At the r²SCAN+SOC level, Ge3Te2Se (P-3m1, no. 164) (remark: The undoped crystal's own electrons and holes change the coefficient by 10 μV/K or more up to 10¹⁸ per cm³ at 300 K, up to 10¹⁹ at 600 K and up to 10²⁰ at 900 K, and the second set's often at heavier doping and lower temperature too. Those values hang on the gap, and on giving electrons and holes the same relaxation time. r2SCAN usually makes a gap too narrow. HSE06 gives these bands a gap of 0.29 eV) shows an undoped thermopower S at 900 K with relaxation time inversely proportional to the DOS of 60 μV/K.